{"compound": "tetragonal RuSn2 (100) surface", "space_group": "I4/mcm, No. 140", "system": "15.9 Å thin film", "method": "HSE06", "work function [eV]": 4.32}
{"compound": "trigonal Mg4Rh2Ag3 (10-10) surface", "space_group": "P-3m1, No. 164", "system": "15.4 Å thin film", "method": "r2SCAN", "work function [eV]": 3.94}
{"compound": "Hf5AlPb2", "system": "(101) slab, thickness: approx. 7 Å", "method": "TM", "work function [eV]": 3.75}
{"compound": "monoclinic AgAs2 (001) surface", "space_group": "P21/c, No. 14", "system": "3.9 Å thin film", "method": "PBEsol", "remark": "doubtful", "work function [eV]": 4.93}
{"compound": "Mn5Co", "space_group": "P-62m", "system": "(10-10) surface, 14.7 Å film", "method": "vdW-DF3-opt2", "work function [eV]": 4.63}
{"compound": "PtPdTe3S", "system": "2D sheet", "method": "SCAN+rVV10", "remark": "doubtful", "work function [eV]": 4.30}
{"compound": "tetragonal Ti2Co2Cu (101) surface", "space_group": "P4/mbm, No. 127", "system": "10.5 Å thin film", "method": "r2SCAN+rVV10", "work function [eV]": 3.82}
{"compound": "BaMgAg", "space_group": "P4/nmm", "system": "(100) surface, 7.0 Å film", "method": "PBEsol", "work function [eV]": 2.82}
{"compound": "monoclinic MnAuO3 (100) surface", "space_group": "P21/m, No. 11", "system": "17.8 Å thin film", "method": "r2SCAN", "remark": "not the ground state", "work function [eV]": 5.66}
{"compound": "BaTaSe3", "space_group": "P63/mmc", "system": "(10-10) surface, 6.1 Å film", "method": "vdW-DF-cx", "remark": "doubtful", "work function [eV]": 2.91}
{"compound": "BeZnSn2As4", "space_group": "I-42m", "system": "(100) surface, 8.7 Å film", "method": "PBEsol", "remark": "doubtful", "work function [eV]": 4.45}
{"compound": "monoclinic NbV2Ga2 (001) surface", "space_group": "C2/m, No. 12", "system": "4.8 Å thin film", "method": "HSE03", "work function [eV]": 3.02}